Computed values

When the intermediate in H<sub>3</sub>PO<sub>4</sub>-assisted hydrolysis of the Si-Ge bond of Si(GeH<sub>3</sub>)<sub>2</sub>(OH)-GeH<sub>3</sub>, a SiGe cluster model, in aqueous solution (3 further explicit waters, etchant at 1 mol/L, direct path with no adduct; at this point: with the bond broken and a new group on the center) is calculated with ωB97M-V/SMD//B3LYP-D4, the IAO atomic charge at the Si centre is 1.08 e and the IAO charge on the leaving Ge is -0.33 e.